DFT results

Crystal  Space group  System  Theory  Remark  Result  measured
Mg₃HgS₄  P4̄3m, cubic  at 1 GPa  HSE06  -  calculated E_g^dir 3.052 eV  -
BaPt₃Si₂  P6/mmm, hexagonal  on the lattice of BaPt3Ge2  PBEsol  doubtful  DOS near E_F (about ±0.2 eV) 0.630 states/eV per atom  -
SiSSe  C2/m  -  HSE06+BSE  -  binding energy E_b of the lowest-energy direct exciton 0.848 eV; refractive index at λ = 589 nm from the Bethe–Salpeter equation 2.360  -
InAuNiSn  P3m1, trigonal  -  r2SCAN  -  basal-plane resistivity scaling figure of merit (ρ_0λ) 7.743 10⁻¹⁶ Ω m²; ρλ along the c-axis 15.24 10⁻¹⁶ Ω m²  -
CaYAgTe₃  Cmcm, orthorhombic  -  BEEF-vdW  -  mean atomic volume 30.6 Å³ per atom  -
CGe9Si2  P3m1  -  PET-MAD-S 1.6 (machine-learned potential)  -  compression modulus 78 GPa  -
Sc₂CuIn  P4/mmm, tetragonal  at 1 GPa  r2SCAN  doubtful; without LO-TO splitting  ω_max(Γ) 240 cm^-1  -
Sc₃AlN  Pm3̄m, cubic  -  HSE06  -  calculated bandgap 0.00 eV  -
TiS₂  P6₃mc, hexagonal  +2.4% biaxial strain in the (0001) plane  LDA  -  calculated bandgap 0.00 eV  unstrained TiS2 (C6 (CdI2 type), P-3m1): optical gap = 0.7 eV (298 K, near-stoichiometric, slightly Ti-rich)
Mg₂Hg₂S₃Se  R3m, rhombohedral  -  PET-OMat-S (machine-learned potential)  -  softest optical mode frequency at q = 0 (negative if unstable) 21.50 cm^-1  -
Cd3HgTe4  P3m1  -  HSE06  -  calculated bandgap 0.96 eV  Cd0.75Hg0.25Te (alloy, F-43m): optical gap = 1.15 eV (film, electrodeposited as x = 0.72, annealed at 300 C with Hg loss, optical absorption)
anti-ThCr2Si2-type Gd₂BiO₂  -  -1% biaxial strain in the (001) plane  PBEsol+SOC  -  DOS near E_F (about ±0.2 eV) 0.149 states/eV per atom; maximum atom-resolved spin moment 6.723 μB; maximum absolute local orbital moment 0.032 μB  -
β-cristobalite SiO₂  I4̄2d, tetragonal  -  rigid-ion Morse (force field)  doubtful  energy difference ΔE with respect to the P3121 phase 74.01 meV atom⁻¹  -
WPd₆Zn  P4/mmm, tetragonal  -  r2SCAN  -  volumetric mass density 12.55 g cm⁻³; mean nearest-neighbour (NN) spacing 2.723 angstrom; lattice parameter a 3.887 angstrom; c-axis lattice parameter 7.778 angstrom; average distance from the W site to its 12 nearest neighbors 2.726 angstrom  -
In₂Al₂As₃P  Pmm2, orthorhombic  -  PBEsol  -  softest optical mode frequency at q = 0 (negative if unstable) 51.03 cm^-1; isotropic average of the lattice thermal conductivity tensor at 300 K 17.99 W/(m·K); lattice thermal conductivity (κ_xx + κ_yy + κ_zz)/3 at 300 K with one isotope per element 18.02 W/(m·K)  -
Mg₂NbAg₃  P4/mmm, tetragonal  -  AM05  -  formation enthalpy -0.02 eV atom⁻¹  -
AlIn₃Te₄  I422, tetragonal  -  MS0  -  mean atomic volume 30.7 Å³ per atom  -
Hf₂VC₂  R3̄m, rhombohedral  -  LDA  -  DOS near E_F (about ±0.2 eV) 0.597 states/eV per atom  -
Ag₂ZnGeSeTe₃  Cm, monoclinic  on the lattice of Ag2CdGeSeTe3  PET-MAD-S 1.6 (machine-learned potential)  -  softest optical mode frequency at q = 0 (negative if unstable) 45.54 cm^-1  -
Li2HgSnSeTe3  Cm  +1.6% uniaxial strain along [010]  LDA  -  elastic strain energy 0.897 meV atom⁻¹; tension-positive uniaxial stress 0.617 GPa  -
Zr3S4Te2  P3m1  -3% biaxial strain in the (0001) plane, other dimensions held  HSE06+D3(BJ)  -  calculated bandgap 0.00 eV  -
RuNiGaMg  Pmmm, orthorhombic  -  r2SCAN  -  mean atomic volume 13.3 Å³ per atom  -
K₂HfH₆  P6̄2m, hexagonal  +1% biaxial strain in the (0001) plane  TM  -  elastic strain energy 0.620 meV atom⁻¹; mean in-plane stress (negative in compression) 0.886 GPa  -
Mg₄Zn₃Ga  P4/mmm, tetragonal  -  r2SCAN+SOC  -  mean atomic volume 17.7 Å³ per atom  -
Rb3AgI4  Cmmm  -  r2SCAN  -  calculated E_g^dir 3.173 eV  -
Au₄H₄SeS₃  Cm, monoclinic  -  r2SCAN+D3(BJ)  without LO-TO splitting  ω_max(Γ) 2513 cm^-1  -
MgHgO₂  P6₃/mmc, hexagonal  -  PET-OMAD-S (machine-learned potential)  -  elastic constant C11 137.7 GPa; elastic constant C12 46.44 GPa; elastic constant C13 56.09 GPa; elastic constant C33 402.5 GPa; elastic constant C44 -9.79 GPa  -
CdSnGeZnSe₄  Pm, monoclinic  -  DD-r2SCANH  -  calculated bandgap 1.14 eV  -
La₃TlC  Pm3̄m, cubic  -  PET-OMAD-S (machine-learned potential)  -  softest optical mode frequency at q = 0 (negative if unstable) -161.3 cm^-1  -
Mo₃W  Pm3̄n, cubic  on the lattice of Ta3W  r2SCAN+SOC  doubtful  DOS near E_F (about ±0.2 eV) 0.471 states/eV per atom  -
Zr3GaC  Pm-3m  -  LDA  -  mean atomic volume 17.3 Å³ per atom  -
VIn₃O₄Cl₄  Fmm2, orthorhombic  -  HSE06+D3(BJ)  -  calculated bandgap 3.13 eV  -